Computed values

* amorphous Si63Ca37 oxynitride with 40% N: r²SCAN+rVV10 (remark: a learned potential made the glass) high-frequency dielectric constant ε_∞ 3.17, static dielectric constant 9.31
* amorphous cobalt-zirconium-iron-boron (41 at.% Co, 20 at.% Zr, 15 at.% Fe and 24 at.% B): r2SCAN meta-GGA (remark: a learned potential made the glass; this method failed its lab check) lattice thermal conductivity at 300 K 0.69 W/m-K
* amorphous (Zr0.65Ti0.35)O2: r²SCAN+rVV10 (remark: a learned potential made the glass) specific heat capacity in the harmonic approximation at 100 K 0.190 J/(g K), specific heat capacity in the harmonic approximation at 150 K 0.307 J/(g K), specific heat capacity in the harmonic approximation at 200 K 0.399 J/(g K), specific heat capacity in the harmonic approximation at 250 K 0.467 J/(g K), specific heat capacity in the harmonic approximation at 300 K 0.516 J/(g K), specific heat capacity in the harmonic approximation at 400 K 0.579 J/(g K)
* amorphous Ti17.9Al10.9Zr6.3O64.9: r²SCAN+rVV10 (remark: a learned potential made the glass) mass density (ρ) 4.12 g/cm³